{"compound": "B33 ZrNi", "space_group": "Cmcm", "system": "r2SCAN structure, axes a < c < b", "method": "HSE06", "remark": "the lattice has imaginary phonons at 295 K in one or more functionals", "a-axis ρ₀λ figure of merit in the constant-mean-free-path approximation [×10⁻¹⁶ Ω m²]": 12.9, "ρ₀λ product along b (constant mean free path approximation) [×10⁻¹⁶ Ω m²]": 18.8, "c-axis ρ₀λ figure of merit in the constant-mean-free-path approximation [×10⁻¹⁶ Ω m²]": 20.9, "resistivity scaling figure of merit ρλ (constant-λ approximation, from orientation-averaged σ) [×10⁻¹⁶ Ω m²]": 16.8}